Calculated properties

| Compound | Symmetry | System | Functional | Remark | Defect formation enthalpy ΔH$_f$ [eV] |
|---|---|---|---|---|---|
| C15 ScAl$_2$ | - | neutral C interstitial, 24-atom cell, Sc-rich | r²SCAN | - | 1.6 |
| Sr$_2$Au$_3$ZnGa$_4$ | P$\bar{4}$m2 | neutral Sr vacancy, 40-atom cell, from the pure elements | vdW-DF2 | doubtful: it includes the strain energy of another functional's geometry | 2.7 |
| Mg10LaPd2 | P-1 | neutral Mg vacancy (10-fold site), 26-atom cell, from the pure elements | AM05 | doubtful: it includes the strain energy of another functional's geometry | 1.0 |
| Mo$_3$Co$_2$PtAl$_2$ | Pm | neutral Al vacancy (12-fold site), 32-atom cell, from the pure elements | HSE | doubtful: it includes the strain energy of another functional's geometry | -3.1 |
| InGa$_2$Al$_3$P$_6$ | P$\bar{4}$m2 | neutral Ga self-interstitial, 24-atom cell, from the pure elements | LDA | doubtful: it includes the strain energy of another functional's geometry | 2.8 |
| VNi$_5$ | Cmmm | neutral Ni vacancy (site 2 of 3), 36-atom cell, Ni-rich | MACE-MPA-0 (machine-learned potential) | - | 1.7 |
| AuAg3 | C2/m | neutral Au vacancy, 36-atom cell, Ag-rich | MS-B86bl | doubtful: it includes the strain energy of another functional's geometry | 0.9 |
| Ga8P3As2Sb3 | P3m1 | neutral P interstitial, 48-atom cell, from the pure elements | GAM | doubtful: it includes the strain energy of another functional's geometry | 2.4 |
| V$_6$MoAl | Pm$\bar{3}$ | neutral Al vacancy, 32-atom cell, from the pure elements | mBEEF | doubtful: it includes the strain energy of another functional's geometry | 4.4 |
| CrIr$_3$ | Pmmn | neutral Ir vacancy (site 1 of 2), 32-atom cell, Cr-rich | mBEEF | doubtful: it includes the strain energy of another functional's geometry | 1.5 |
| Sr2CaPbS4 | P2/m | neutral Pb-on-Ca antisite, 32-atom cell, from the pure elements | LDA | doubtful: it includes the strain energy of another functional's geometry | 3.4 |
| Ca2AlO4 | I4/mmm | neutral Ca interstitial, 35-atom cell, from the pure elements | mBEEF | doubtful: it includes the strain energy of another functional's geometry | -3.3 |
| CaAlAsO | P6$_3$mc | neutral Ar interstitial, 32-atom cell, from the pure elements | rev-vdW-DF2 | doubtful: it includes the strain energy of another functional's geometry | 3.7 |
| Zr$_6$IrSb$_2$ | P31m | neutral Zr-on-Sb antisite, 27-atom cell, from the pure elements | r²SCAN | - | 3.2 |
| Rh$_5$Sn$_7$ | I4mm | neutral Sn-on-Rh antisite (10-fold site), 36-atom cell, Sn-rich | rev-vdW-DF2 | doubtful: it includes the strain energy of another functional's geometry | 1.8 |
| AgS$_2$ | Pa$\bar{3}$ | neutral Ag-on-S antisite, 24-atom cell, S-rich | HSE | doubtful: it includes the strain energy of another functional's geometry | 0.7 |